First-principles data

When a thin film exposing the (001) face of MoCoGe (about 14 Å thick, orientation given in the ordered crystal's axes, with tantalum in place of the outermost molybdenum) is calculated with GGA-PBEsol, the density of states within about 0.2 eV of the Fermi level is 0.966 states/eV per atom and the spin polarisation near the Fermi level is -2.13 %.
When substitutional rhenium on the tantalum site in TaNbO5 in Cc, no. 9 (1 in every 4 substituted) is calculated with DD-RSH-CAM (remark: doubtful: differences from other cells or methods may come from unequal k-meshes, smearings or other settings), the largest spin moment on one atom is 1.694 μB.
We ran HSE on the (100) face of RhCuSe4 in P2/m, no. 10 (14.4 Å thick layer) and found that its density of states within about 0.2 eV of the Fermi level is 0.431 states/eV per atom.
We ran r2SCAN+rVV10 on Nb2ReWSe8 in Cm, no. 8 (remark: doubtful: it includes the strain energy of another functional's geometry) and found that its energy of mixing from NbReSe4 and NbWSe4 in the Pm structure is -4.240 meV/atom.
Experimentally, ZnSiP2 (I-42d) has a formation enthalpy of -123.9 kJ/mol. We ran MACE-MPA-0 (machine-learned potential) on chalcopyrite ZnSiP2 in I-42d, no. 122 and found that its formation energy is -0.33 eV per atom.
We ran r²SCAN on substitutional selenium on the zinc site in chalcopyrite ZnGeAs2 (1 in every 16 substituted) and found that its lattice constant a is 5.704 Å, its lattice constant c is 11.19 Å, its mean distance from the doped site to its 4 nearest neighbours is 2.731 Å and its change in volume per atom is 1.044 %.
We ran r2SCAN+D3(BJ)-ATM on the (010) face of Ti3VC2N2 in Cm, no. 8 (4.5 Å thick layer) (remark: doubtful: it includes the strain energy of another functional's geometry) and found that its surface energy is 3.61 J/m².
When neutral antisite antimony on the scandium sublattice in ScZn2SbO6 in R3, no. 146 (40 atoms per supercell, pure elements as reference) is calculated with r2SCAN+D3(BJ)-ATM, the formation energy is 7.93 eV.
When Ca3Cu7ZnAg in R-3m, no. 166 is calculated with r²SCAN, the density of states within about 0.4 eV of the Fermi level is 0.432 states/eV per atom.
When a thin film exposing the (111) face of Pt (~9 Å thick, outermost Pt replaced by Co) is calculated with HISS (remark: doubtful: the cells may be in different spin or electronic states, so their differences needn't come from the stated change), the density of states within about 0.2 eV of the Fermi level is 0.394 states/eV per atom, the spin polarisation near the Fermi level is -31.63 % and the largest spin moment on one atom is 2.374 μB.
We ran r²SCAN on substitutional strontium on the barium site in Ba2Pt4Ga3Sb in C222, no. 21 (1 in every 6 substituted) and found that its substitution energy is -0.11 eV.
We ran r²SCAN on Cs2Rb2Ag3AuS2Se2 in P1, no. 1 and found that its energy of mixing from CsRbAg2SSe and CsRbAu2SSe in the Amm2 structure is -4.973 meV/atom.
We ran DFT-LDA on substitutional indium on the zinc site (site 1 of 4) in Mg3HgZn4Te8 in P3m1, no. 156 (1 in every 12 substituted) (remark: doubtful: it includes the strain energy of another functional's geometry) and found that its substitution energy is 0.81 eV.
When substitutional indium on the silicon site (site 4 of 7) in GeSi7C7Sn in P3m1, no. 156 (1 in every 21 substituted) is calculated with r²SCAN, the lattice constant a is 3.226 Å, the lattice constant c is 21.77 Å, the mean distance from the doped site to its 3 nearest neighbours is 2.202 Å and the change in volume per atom is 2.043 %.
We ran GGA-PBEsol on a neutral Hf-on-Pd antisite in Hf2PdNi3Al2 in P3m1 (32-atom cell) and found that its density of states within about 0.4 eV of the Fermi level is 0.573 states/eV per atom.
We ran DFT-LDA on the (110) surface of Cs2SrSn2S4 in C2/m (7.9 Å film) and found that its ionization energy is 4.31 eV.
When Cu2Al5 in I4/mmm, no. 139 is calculated with r²SCAN, the volume is 14.5 Å³ per atom.
When substitutional tellurium on the arsenic site (site 3 of 5) in Ga6PAs5 in Pm, no. 6 (1 in every 10 substituted) is calculated with r²SCAN, the lattice constant a is 6.981 Å, the lattice constant b is 4.033 Å, the lattice constant c is 9.874 Å, the mean distance from the doped site to its 4 nearest neighbours is 2.688 Å and the change in volume per atom is 3.830 %.
When Pt2Ni3Cu5 in P-6m2, no. 187 is calculated with EAM (force field), the elastic constant C44 is 34.36 GPa and the Poisson's ratio (Hill average) is 0.357.
When HfAgCuIn in F-43m, no. 216 is calculated with r²SCAN, the lattice constant a is 6.552 Å, the density is 10.98 g/cm³, the mean distance to the nearest neighbour is 2.837 Å and the shortest distance between two atoms is 2.837 Å.
We ran GGA-PBEsol on the (100) face of ordered GaAs0.4Sb0.6 in I-4m2, no. 119 (8.4 Å thick layer) and found that its surface energy is 0.57 J/m².
When ordered LaSe0.5S1.5 in Pc, no. 7 is calculated with r2SCANh, the theoretical band gap is 0.96 eV.
When substitutional indium on the zinc site in LiNbO3-type ZnTiO3 (1 in every 8 substituted) is calculated with GGA-PBEsol, the substitution energy is 1.20 eV.
When FeMn2Pd2Ni3 in P2/m, no. 10 is calculated with r2SCAN+rVV10 (remark: not the ground state), the volume is 12.8 Å³ per atom.